compound, space group, functional, work function [eV]
C15 ScAl₂(100), Fd3̄m, r2SCAN+rVV10, 3.67